DFT results

We ran r²SCAN on InGa₂AlO₆ (C2/c) and found that its dominant Raman mode frequency is 622 cm-1, its area percentage of the strongest Raman peak is 21, its scattering efficiency of the strongest Raman-active phonon is 39 ×10⁻⁹ per cm per sr, its differential Raman cross section per unit volume summed over all lines is 190 ×10⁻⁹ per cm per sr and its average ion-clamped dielectric constant is 3.65.
We ran r²SCAN on BaLa2O4 (Pnma) and found that its dominant Raman mode frequency is 321 cm-1, its area percentage of the strongest Raman peak is 11, its scattering efficiency of the strongest Raman-active phonon is 61 ×10⁻⁹ per cm per sr, its differential Raman cross section per unit volume summed over all lines is 540 ×10⁻⁹ per cm per sr and its average ion-clamped dielectric constant is 4.22.
When Mg₃MoN₄ (Pmn2₁) is calculated with r²SCAN, the dominant Raman mode frequency is 876 cm-1, the area percentage of the strongest Raman peak is 47, the scattering efficiency of the strongest Raman-active phonon is 330 ×10⁻⁹ per cm per sr, the differential Raman cross section per unit volume summed over all lines is 700 ×10⁻⁹ per cm per sr and the average ion-clamped dielectric constant is 4.88.
We ran r²SCAN on Sr2ZnSnS5 (Cmc21) and found that its dominant Raman mode frequency is 281 cm-1, its area percentage of the strongest Raman peak is 23, its scattering efficiency of the strongest Raman-active phonon is 1500 ×10⁻⁹ per cm per sr, its differential Raman cross section per unit volume summed over all lines is 6600 ×10⁻⁹ per cm per sr and its average ion-clamped dielectric constant is 5.88.